Computed values

- the product complex of the gas-phase ligand exchange InF3 + TiCl4 → InClF2 + TiCl3F, singlet: ωB97X-D3(BJ) d(In–F) for the bond broken by the reaction 4.70 Å, In-F Mayer bond order (bond broken by the reaction) 0.00, d(Ti–Cl) for the bond broken by the reaction 5.00 Å, Ti-Cl Mayer bond order (bond broken by the reaction) 0.00, In-Cl bond distance (bond that forms during the reaction) 2.27 Å, Mayer bond order for the indium–chlorine bond established in the course of the reaction 1.08
- gas-phase ligand-exchange reaction InCl₃ + SiF₄ → InCl₂F + SiClF₃: ωB97X-D3(BJ) distance between the newly bonded In and F atoms in the first product 1.93 Å, MBO(In–F) for the new bond in the first product 0.88, net atomic charge of In in the first product by Hirshfeld partitioning 0.77 e, new Si–Cl bond length in the second product 2.00 Å, Si-Cl Mayer BO (bond formed, product 2) 1.28, Si Hirshfeld charge (product 2) 0.59 e